Formula, Case, Method, Remark, Result
gas-phase reaction AlMe2(NCO) → AlMe2 + NCO, -, a collision-limit estimate on PBE0-D3(BJ), not checked against measurements, "log10(k∞,max/s⁻¹) at 200 °C -38.6; log10(k∞,max/s⁻¹) at 300 °C -28.7; log10(k∞,max/s⁻¹) at 400 °C -21.7"
nitrogen incorporated in place of oxygen in an amorphous Ga-Zn-O network (Ga-to-Zn ratio of 2 to 1), "3-fold O site, pre-defect distances 1.82/1.84 Å to Ga and 1.95 Å to Zn", HSE, "a learned potential made the glass; not checked against measurements, and a related check on crystals missed; one site in one model", charge-state transition level (+/−) referenced to the VBM 1.99 eV
magnesium-substituted zincblende GaN with a cation-site dopant fraction of 12.5% balanced by vacancies at 4.17% of the nitrogen positions, "zero stress, one Ga₄₂Mg₆N₄₆ special quasirandom structure (SQS)", HSE06 on r2SCAN+rVV10 geometries, this method missed its lab check, computed energy band gap (counting any defect levels) 1.72 eV
"Ca/W co-substituted Pca2₁ Hf₀.₅Zr₀.₅O₂ (Ca on 6.25% of cation sites, W on 6.25% of cation sites)", "zero stress, single Hf₁₄Zr₁₄Ca₂W₂O₆₄ SQS, single domain, axis 1 ∥ long axis, axis 3 ∥ P (fluorite reference)", r2SCAN+rVV10, not checked against measurements, elastic stiffness coefficient c11 (Voigt notation) 349 GPa; elastic stiffness coefficient c22 (Voigt notation) 376 GPa; elastic stiffness coefficient c33 (Voigt notation) 366 GPa; elastic stiffness coefficient c23 (Voigt notation) 123 GPa; elastic stiffness coefficient c13 (Voigt notation) 104 GPa; elastic stiffness coefficient c12 (Voigt notation) 134 GPa
"ligand dissociation step CpAl(N(CH₃)₂) → Al(N(CH₃)₂) + Cp on CoAl(110) (Al/Co-terminated, all species adsorbed)", -, RPBE//rev-vdW-DF2, this method puts whole depositions too far uphill, "reaction energy E_rxn, non-interacting separate adsorbates -0.16 eV"
NiCl₂ (101̄4), "top Ni atom (originally bonded to 5 Cl) carrying 2 H (the surface has 2 Cl fewer), 1.44 nm^2 surface supercell", r2SCAN+rVV10, includes a rearrangement of the surface, "Bader partial charge on the nickel atom 0.55 e; Q_Bader(ligands, total) -0.37 e; Ni atom outward displacement -0.35 Å; minimum bond length of the Ni atom to the surface 2.20 Å; Nb(Ni–surface), remaining 2"
an O vacancy with added 2 H near the interface of amorphous HfO2 on amorphous In2O3, 1.0 Å into the amorphous HfO2 from interface 1, HSE, one site in one model; a lower structure may be missing; the passivant doesn't stay bonded at the defect; not checked against measurements, passivation energy with respect to molecular H₂ for EF at midgap of amorphous In₂O₃ (exothermic < 0) -3.75 eV
reaction Ru(C6H6)(chd)* → Ru(cyclo[CCHCHCHCHCH])(chd)* + H* on Ru(0001) precovered with 1.3 chd per nm², "1.59 nm² cell, chd: 1,3-cyclohexadiene", optB88-vdW//rev-vdW-DF2, the same calculation in rev-vdW-DF2 missed its lab check on clean surfaces' barriers; the search may have missed a lower arrangement of the layer; any barrier to entering the layer is left out, apparent activation energy relative to the gas-phase reactant -0.64 eV